{"compound": "Sr3Au4Si4", "space_group": "Immm", "method": "the Boltzmann equation for a metal (r2SCAN, scaled by Ziman's formula, with PBEsol's spin-orbit correction)", "phonon-limited resistivity at 77 K from the Ziman formula (r2SCAN, including any spin-orbit correction) [μΩ-cm]": 8.47}